Calculated properties

We ran DFT-r2SCAN on P on C's site with added H near the interface of SiO2 on 4H-SiC(11-20) (2.1 Å into the 4H-SiC from interface 1) (remark: one site in one model; includes a wider rearrangement of the stack; not checked against measurements) and found that its BE vs. free H atom (EF at 4H-SiC VB edge, positive = bound) is 2.82 eV.